DFT results

hydroxyl-covered monoclinic ZrO2(001) with a bridging OH density of 7.5 × 10¹⁴ cm⁻², surface Zr atom (bonded to 6 O, and to Cl of the adsorbate; 1.1 Å below the adsorbate-free surface's top heavy atom) beside the adsorbed product of the step O-H* + HfCl4 → O-HfCl3* + HCl, at a coverage of 0.93/nm² / HSE06 ΔSCF on r²SCAN+rVV10 geometries (remark: its lab check passed, but had no case like this; the product may have lower forms; less sure for a transition metal in a compound) / core-level Zr 3d5/2 binding-energy shift (relative to the substrate's own line): -0.06 eV
(101)-oriented α-cristobalite SiO2 with a single-silanol surface concentration of 4.9 × 10¹⁴ cm⁻², Zr atom (bonded to 4 F, and to 2 O of the surface) of intact adsorbed ZrF4, at a coverage of 0.61/nm² / PBEsol ΔSCF on r²SCAN+rVV10 geometries (remark: not checked against measurements; less sure for a transition metal in a compound) / core-level Zr 3d5/2 binding-energy shift (relative to Zr bonded to 4 F in gaseous ZrF4): -1.47 eV